## LuTe (P-6m2)
DFT-LDA results
lowest zone-center optical phonon frequency (negative if imaginary): 145.9 cm⁻¹

## Ca2VAsO7 (Cm), +1% uniaxial strain along [100]
r²SCAN+D3(BJ) results
V/N: 14.4 A^3/atom

## BaSrCl4 (P4/mmm), 1 + 1 superlattice
DFT-LDA results
computed electronic band gap: 5.25 eV

## tetragonal Al2TeSe4 (I4/m)
PET-OMat-S (machine-learned potential) results
G_Hill: 20.18 GPa
modulus of elasticity (Hill average): 43.56 GPa
elastic stiffness constant C11: 40.52 GPa
elastic stiffness constant C12: -10.58 GPa
elastic stiffness constant C13: 11.78 GPa
elastic stiffness constant C33: 70.52 GPa

## trigonal TlGa3Al2P6 (P3m1)
SevenNet-0 (machine-learned potential) results
lowest zone-center optical phonon frequency (negative if imaginary): 29.98 cm⁻¹

## orthorhombic CsRb3Sr2Ca2As4 (Fmm2)
r²SCAN+D3(BJ) results
computed electronic band gap: 1.52 eV

## rhombohedral B5PAsSb3 (R3m), +1.5% biaxial strain in the (10-10) plane
r2SCAN meta-GGA results
V/N: 16.3 A^3/atom

## cubic MgIr2In (Fm-3m)
r2SCAN meta-GGA results
density ρ: 13.77 g/cm3
mean nearest-neighbour (NN) spacing: 2.737 angstrom
unit cell dimension a: 6.320 angstrom
mean Mg-site bond distance (CN = 8): 2.737 angstrom